DFT results

antifluorite dilithium sulfide (space group No. 225) by DFT (PBEsol) → a-axis length 5.655 Å, mass density 1.688 g cm⁻³, mean nearest-neighbor separation 2.449 Å [observed: a = 5.71 Å (fluorite, X-ray diffraction), density 1.66 g/cm³]
1T-palladium ditelluride by DFT (PBEsol) → a-axis length 4.039 Å, lattice parameter c 5.073 Å, mass density 8.377 g cm⁻³, mean nearest-neighbor separation 2.697 Å [observed: a = 4.037, c = 5.132 Å (merenskyite), density 8.33 g/cm³ (Cd(OH)2 (C6) type, single crystal, pycnometry)]
2H-carborundum, pressure: 20 GPa by DFT (PBEsol) → a-axis length 2.998 Å, lattice parameter c 4.916 Å, mass density 3.480 g cm⁻³, mean nearest-neighbor separation 1.835 Å, smallest first-neighbour distance of silicon 1.835 Å, maximum first-shell bond length around silicon 1.847 Å [observed: SiC (2H wurtzite, P63mc) at ambient pressure: a = 3.079, c = 5.053 Å (single crystal, X-ray diffraction), density 3.2 g/cm³ (single crystal, X-ray density, X-ray diffraction)]
face-centered cubic platinum, pressure: 5 GPa by DFT (PBEsol) → a-axis length 3.896 Å, mass density 21.91 g cm⁻³, mean nearest-neighbor separation 2.755 Å, smallest first-neighbour distance of platinum 2.755 Å, maximum first-shell bond length around platinum 2.755 Å, volumetric strain -1.646 % [observed: Pt (fcc, Fm-3m) at ambient pressure: a = 3.924 Å; Pt (native platinum, Fm-3m) at ambient pressure: density 21.45 g/cm³]